Calculated properties

DFT-PBEsol run on AlBiO3 (R3m), under 2.5 GPa pressure finished: unit-cell edge length a = 5.327 angstrom, unit cell dimension c = 6.654 angstrom, ρ = 8.652 g/cc, mean NN distance = 1.941 angstrom, shortest Bi–neighbor distance in the first coordination shell = 2.283 angstrom, distance from Bi to its farthest first-shell neighbor = 2.283 angstrom [lab value: AlBiO3 (perovskite, R3c) at ambient pressure: density = 8.201 g/cm³ (from unit-cell volume)]
SCAN run on AlCuAgPt (Pmmm), +2% biaxial (001) strain at constant perpendicular cell length finished: density of states within about 0.2 eV of the Fermi energy = 0.351 states/eV per atom, avg. Fermi velocity vF = 7.398 10⁵ m/s
WC run on BeAgP (P4/nmm) (remark: doubtful: it includes the strain energy of another functional's geometry) finished: formation energy per atom = -0.03 eV/atom
vdW-DF2 run on SnO2, sheet, +1% uniaxial strain in its plane, at right angles to a shortest lattice vector finished: valence band maximum below the vacuum level = 8.59 eV